Task: estimate the HISS result for tetragonal Ba₂Ga₃Sn₅ in P-4m2.
Answer: density of states N(E) averaged over approximately E_F ± 0.4 eV 0.335 states/eV per atom

Task: estimate the WC result for V_Ba× in rhombohedral BaZn₂Al in R3m (relative to the pure elements, supercell of 32 atoms) (remark: doubtful: it includes the strain energy of another functional's geometry).
Answer: defect formation energy 2.59 eV

Task: estimate the SevenNet-0 (machine-learned potential) result for tetragonal HfCuGeSi in P4/nmm.
Answer: enthalpy of formation -0.47 eV per atom

Q: What does HSE12 give for orthorhombic Nb₆Mo₅Rh in Immm?
A: The density of states N(E) averaged over approximately E_F ± 0.4 eV is 0.434 states/eV per atom.

Task: estimate the HSE06 hybrid DFT result for V_Rh× (site 2 of 2) in triclinic BaRh₂Si₉ in P-1 (relative to the pure elements, supercell of 48 atoms) (remark: doubtful: it includes the strain energy of another functional's geometry).
Answer: defect formation energy 5.40 eV

Q: What does HSEsol give for tetragonal Nb₂RhCo₂ (100) in P4/mbm (13.5 Å thick film)?
A: The WF is 4.09 eV.

Task: estimate the HSE03 result for HfZrMo4O16 in C2 (remark: doubtful: it includes the strain energy of another functional's geometry).
Answer: alloy formation enthalpy from the C2/c parent compounds HfMo₂O₈ and ZrMo₂O₈ 0.177 meV/atom

Task: estimate the r2SCAN meta-GGA result for Cu_Ru (next to 1 Co, 4 Ru, 8 Si and 1 W) in tetragonal WRu₃CoSi₅ in P4mm (substituted fraction x = 1/12).
Answer: density of states N(E) averaged over approximately E_F ± 0.4 eV 0.434 states/eV per atom

Q: What does DFT (PBEsol) give for orthorhombic Ca₃In₃Sn₂ (010) in Cmcm (11.6 Å thick film)?
A: The surface formation energy is 0.52 J m⁻².

Q: What does HSE12 give for orthorhombic Mg₃LaY₂Ir₃ (010) in Amm2 (12.5 Å thick film) (remark: doubtful: it includes the strain energy of another functional's geometry)?
A: The surface formation energy is 1.28 J m⁻².

Q: What does DFT (PBEsol) give for Na_Mg in cubic ordered Mg₀.₇₅Hg₀.₂₅S in P-43m (substituted fraction x = 1/12)?
A: The calculated largest spacing between adjacent energy levels near the Fermi level is 1.835 eV and the calculated ε(lowest unoccupied) − ε(highest occupied) is 0.000 eV.

Q: What does BLYP give for monoclinic La₂PdZn (110) in P2₁/m (10.6 Å thick film)?
A: The WF is 3.47 eV.